Simulation summary

crystal, space group, theory, absorptive part of the interband relative permittivity at 0.5 eV, absorptive part of the interband relative permittivity at 0.75 eV, absorptive part of the interband relative permittivity at 1 eV, absorptive part of the interband relative permittivity at 1.25 eV, absorptive part of the interband relative permittivity at 1.5 eV, absorptive part of the interband relative permittivity at 2 eV
Ca5YS6, C2/m, r2SCAN, 0.32, 0.09, 0.03, 0.02, 0.10, 0.15